First-principles data

compound	space group	theory	bulk modulus K [GPa]
triclinic YScTa₂O₈	P1, No. 1	MACE-MPA-0 (machine-learned potential)	118
trigonal Al₆P₂NAs₃	P31m, No. 157	DFT-PBE	84
monoclinic Ni₃In₂Bi₂	C2/m, No. 12	PET-OMat-S (machine-learned potential)	84
orthorhombic ordered Mg₀.₅CdZn₀.₅SO	Amm2, No. 38	r²SCAN+rVV10	80
tetragonal IrPd	P4/mmm, No. 123	PET-OMat-S (machine-learned potential)	250
monoclinic ordered In₀.₂Ga₀.₄Al₀.₄As₀.₂Sb₀.₈	C2, No. 5	PET-OMAD-S (machine-learned potential)	50
HfZrTiWSi8	P2	PET-MAD-S 1.6 (machine-learned potential)	141
Mg2Cd4SeTe5	Cm	MACE-MPA-0+D3(BJ) (machine-learned potential)	39
orthorhombic ordered Sn₀.₅Si₀.₅O₂	Cmmm, No. 65	DFT (LDA)	258
triclinic Na₆AsPS₄Se₄	P1, No. 1	PET-OMAD-S (machine-learned potential)	24
InAlPAs	Pmn21	DFT-PBEsol	69
monoclinic ordered Na₀.₅Li₀.₅YSe₂	C2/m, No. 12	DFT-PBEsol	43
orthorhombic ordered Cd₀.₂₅Hg₀.₇₅S₀.₂₅Te₀.₇₅	Pmm2, No. 25	DFT-PBE	37
Cd6SeSTe4	Cm	Stillinger-Weber (force field)	47
ZrGe2Si3O12	P1	DFT-PBEsol	24
ZnSnAsSb	R3m	PET-MAD-S 1.6 (machine-learned potential)	47